With PBEsol on r2SCAN+rVV10 geometries, we obtain for an unsupported 8-cation-layer (101) slab cleaved from ferroelectric o-ZrO<sub>2</sub> (Pca21) (P ∥ c, 1 NH<sub>3</sub>(ads) per face, 37 Å² cell) (remark: not checked against measurements; includes the effect of the field from its faces' net charge; the bare film is only metastable; it may have no barrier to the lower form; only metastable) an adsorption energy per NH<sub>3</sub> relative to the bare film (negative if favorable) of -1.362 eV.